DFT results

| compound | space group | theory | incompressibility [GPa] |
|---|---|---|---|
| Cu2ZnSiTe2S2 | C2, no. 5 | r2SCAN+rVV10 | 73 |
| CsCl-type LaCd | Pm-3m | r2SCAN | 47 |
| Hf2Nb2C3 | C2/m, no. 12 | PBEsol | 221 |
| Y3ZrN4 | Pm-3m, no. 221 | r2SCAN | 192 |
| Fe6Ga2C | P4/mmm, no. 123 | r2SCAN | 156 |
| PdZn3 | I4/mmm, no. 139 | r2SCAN | 132 |
| Sc4Sn2N | I4/mmm, no. 139 | r2SCAN | 89 |
| Ti4NiSb2 | I4/mcm, no. 140 | r2SCAN | 97 |
| Li4FeW2SbO12 | P1 | r2SCAN+U | 146 |
| Ba5Bi2O2 | Pnma, no. 62 | r2SCAN | 35 |
| Zr6Ga2C | P21/c, no. 14 | PBEsol | 112 |
| Sr2Ga2O5 | Ima2, no. 46 | r2SCAN+rVV10 | 137 |